RPBE//r²SCAN+rVV10 run on InN(0001)-2×2, N adatom structure, H-covered, reaction B(C2H5)3(g) + H* → B(C2H5)2* + C2H6(g) (exchange with a surface group; the molecule's C atom bonds to the surface group's H atom, and the rest of the molecule stays on the surface) at a surface N adatom, slab model with a 1.30 nm² lateral cell (remark: not checked against measurements) finished: forward reaction barrier from the adsorbed state = 1.83 eV, apparent barrier referenced to separated reactants = 1.81 eV, activation energy of the reverse reaction starting from the adsorbed products = 2.41 eV
RPBE//r²SCAN+rVV10 run on otherwise H-covered Ge(001)-2×1, reaction AsCl3(g) → AsCl2* + Cl* (dissociative adsorption) at the two atoms of one dimer (bare Ge and bare Ge), 2.56 nm² cell (remark: r2SCAN+rVV10 missed its lab check on barriers; a barrierless path may exist) finished: forward reaction barrier from the adsorbed state = 0.04 eV, apparent barrier referenced to separated reactants = 0.07 eV, reverse activation energy = 1.28 eV, overall activation energy, largest rise from any state to a later one = 0.07 eV